First-principles data

At the HSE06 hybrid DFT level, Al3Ga2P2Sb3 (space group R3m) (pressurized to 3 GPa) shows a volume change of -4.101 %.
According to DFT (PBEsol), AlGa2P2As (space group P-3m1) (pressurized to 1.5 GPa) has a volume change of -1.524 %.
According to r2SCAN meta-GGA, CuPt-ordered Ga0.5Al0.5As (pressurized to 1 GPa) has a volume change of -1.304 %.
At the r2SCAN meta-GGA level, 2H-CuAlO2 (space group P63/mmc) (at 12 GPa) shows a volume change of -5.681 %.
According to r2SCAN meta-GGA, ordered AlP0.5Sb0.5 (space group R3m) (pressurized to 3 GPa) has a volume change of -3.957 %.
According to r2SCAN meta-GGA, LiIO3 (space group P63) (pressurized to 5 GPa) has a volume change of -9.786 %.
At the r2SCAN+D3(BJ) level, Sb2Se2Te (space group R-3m) (at 1.5 GPa) shows a volume change of -3.748 %.
At the HSE06 hybrid DFT level, AgCuGa2O4 (space group P-6m2) (at 1.5 GPa) shows a volume change of -0.932 %.
At the HSE06+D3 level, PbCl4 (space group I-42m) (pressurized to 3 GPa) shows a volume change of -23.34 %.
According to HSE06 hybrid DFT, In3Hg2Na3Te8 (space group P-4) (pressurized to 1.5 GPa) has a volume change of -4.837 %.
At the r2SCAN meta-GGA level, Co2ZrP2 (space group P-3m1) (pressurized to 3 GPa) shows a volume change of -1.542 %.
At the r2SCAN meta-GGA level, AlN (space group R3m) (pressurized to 5 GPa) shows a volume change of -2.226 %.
According to r2SCAN meta-GGA, Pd3Se2 (space group R32) (pressurized to 2.5 GPa) has a volume change of -2.358 %.
According to HSE06+D3, MoCl6 (space group P-31m) (at 0.5 GPa) has a volume change of -5.826 %.
At the HSE06 hybrid DFT level, La2Zr2O5Te2 (space group I4/mmm) (at 9 GPa) shows a volume change of -11.17 %.
According to r2SCAN+D3(BJ), ε-InSe (space group P-6m2) (pressurized to 6 GPa) has a volume change of -12.99 %.